## BaPdScSe$_3$ (Pnma)
r²SCAN+rVV10 results
magnitude of the Sc quadrupole coupling constant: 7.16 MHz
highest ν$_{NQR}$(Sc): 1.45 MHz

## NbNiRuGa (I$\bar{4}$m2)
r²SCAN results
magnitude of the Ni quadrupole coupling constant: 17.1 MHz
highest ν$_{NQR}$(Ni): 8.53 MHz
V$_{zz}$(Ru): -3.49 ×10²¹ V/m²
(V$_{xx}$ − V$_{yy}$)/V$_{zz}$ at the Ru site: 0.00
magnitude of the Ru quadrupole coupling constant: 38.8 MHz
highest ν$_{NQR}$(Ru): 11.6 MHz

## BaZn$_2$ (C2/c)
r²SCAN results
magnitude of the Zn quadrupole coupling constant: 7.01 MHz
highest ν$_{NQR}$(Zn): 1.96 MHz

## SrCaRuO$_4$ (I4mm)
r²SCAN results
magnitude of the Ca quadrupole coupling constant: 2.59 MHz
highest ν$_{NQR}$(Ca): 0.554 MHz
V$_{zz}$(Ru): -1.99 ×10²¹ V/m²
(V$_{xx}$ − V$_{yy}$)/V$_{zz}$ at the Ru site: 0.00
magnitude of the Ru quadrupole coupling constant: 22.1 MHz
highest ν$_{NQR}$(Ru): 6.63 MHz

## C17H14FIO2S (P-1)
r²SCAN+rVV10 results
magnitude of the I quadrupole coupling constant: 1805 MHz
highest ν$_{NQR}$(I): 541 MHz
V$_{zz}$(F): 27.1 ×10²¹ V/m²
(V$_{xx}$ − V$_{yy}$)/V$_{zz}$ at the F site: 0.18

## MnInAlF6 (P312)
r²SCAN+U results
magnitude of the In quadrupole coupling constant: 44.4 MHz
highest ν$_{NQR}$(In): 7.39 MHz
V$_{zz}$(Al): 0.147 ×10²¹ V/m²
(V$_{xx}$ − V$_{yy}$)/V$_{zz}$ at the Al site: 0.00
magnitude of the Al quadrupole coupling constant: 0.522 MHz
highest ν$_{NQR}$(Al): 0.156 MHz

## Ba$_2$CuF$_6$ (Cmce)
r²SCAN results
magnitude of the Cu quadrupole coupling constant: 88.6 MHz
highest ν$_{NQR}$(Cu): 44.4 MHz

## Ba8Y4CuW3O24 (I4/mmm)
r²SCAN+U results
magnitude of the Cu quadrupole coupling constant: 116 MHz
highest ν$_{NQR}$(Cu): 58.0 MHz

## GaNbO$_4$ (gallium niobate) (P2/c)
r²SCAN results
magnitude of the Nb quadrupole coupling constant: 74.5 MHz
highest ν$_{NQR}$(Nb): 12.4 MHz

## Gd$_3$NiGa$_5$ (P$\bar{6}$2m)
r²SCAN results
magnitude of the Ni quadrupole coupling constant: 12.1 MHz
highest ν$_{NQR}$(Ni): 6.07 MHz

## MnSb$_2$O$_6$ (manganese antimonate) (P4$_2$/mnm)
r²SCAN+U results
magnitude of the Sb quadrupole coupling constant: 49.0 MHz
highest ν$_{NQR}$(Sb): 14.5 MHz

## CaMgNi (P-62m)
r²SCAN results
magnitude of the Mg quadrupole coupling constant: 3.04 MHz
highest ν$_{NQR}$(Mg): 0.884 MHz